Task: estimate the PBEsol+D3 result for the (11-20) surface of Ba2SeTe (R-3m) (14.3 Å film) (remark: doubtful: it includes the strain energy of another functional's geometry).
Answer: surface energy per unit area 0.7 J/m^2

Q: What does BLYP give for arsenic-site selenium (SeAs) (site 2 of 3) in InAl5As6 (indium aluminum arsenide) (#115) (1 in every 12 substituted)?
A: The computed max. energy gap near EF is 1.136 eV and the computed occupied-unoccupied gap is 0.000 eV.

Task: estimate the DFT (PBEsol) result for a (0001) film of intermetallic Au2In3 (approx. thickness 13 Å, Pd instead of the outermost In).
Answer: work function Φ 4.7 eV

Q: What does r2SCAN meta-GGA give for intermetallic CaAuInGa (#12)?
A: The computed energy band gap is 0.0 eV.

Q: What does HSE06 hybrid DFT give for FeNb2S6 (iron niobium sulfide) (#12)?
A: The computed energy band gap is 0.0 eV.

Q: What does HSE06 hybrid DFT give for the (11-20) surface of Rb2LiRhBr6 (rubidium lithium rhodium bromide) (#164) (7.3 Å thick film)?
A: The surface energy per unit area is 0.1 J/m^2.

Q: What does r2SCAN meta-GGA give for the (100) surface of InAlO3 (Pnma) (10.5 Å film)?
A: The computed energy band gap is 2.4 eV.

Q: What does optB88-vdW give for neutral silicon on the carbon site (SiC) (next to 1 C) in silicon carbide (#38) (48-site supercell, μ_C at the C-rich limit) (remark: doubtful: it includes the strain energy of another functional's geometry)?
A: The E_form is 1.5 eV.

Task: estimate the HSE06 hybrid DFT result for a (110) film of intermetallic HfAuCuIn (around 9 Å in thickness).
Answer: density of states N(E) averaged over approximately EF ± 0.2 eV 0.334 states/eV per atom

Task: estimate the r2SCAN meta-GGA result for In5Te2SeS2 (#166).
Answer: ΔHf -0.5 eV/atom

Q: What does DFT (PBEsol) give for Sn8Bi2AsP3 (Pm)?
A: The mean nearest-neighbour (NN) distance of phosphorus for a coordination number of 6 is 2.789 angstrom and the mean nearest-neighbour (NN) distance of arsenic for a coordination number of 6 is 2.857 angstrom.

Task: estimate the HSE12 result for an intermetallic Sr2ZnGa2(0 1 0) slab (#12) (7.1 Å thick film) (remark: doubtful: it includes the strain energy of another functional's geometry).
Answer: surface energy per unit area 0.8 J/m^2